{"formula": "Na3Ca3NbO7", "sg": "R3", "xc": "HSE06", "formation energy [eV per atom]": -2.6}
{"formula": "Sn12Ge3IrO31F", "sg": "Fmm2", "xc": "HSE06", "cell volume per atom [Å³/atom]": 11}
{"formula": "Ca6Cd2As2S5", "sg": "R-3m", "case": "(0001) surface", "xc": "r2SCAN+rVV10", "surface energy γ [J m⁻²]": 0.8}
{"formula": "Cd4Te2SeS", "sg": "I-42m", "case": "N on Te's site", "xc": "the study of a defect (r2SCAN+rVV10, against HSE06's band edges)", "defect formation enthalpy at mid-gap EF under the growth conditions most favourable to the defect [eV]": 2.78}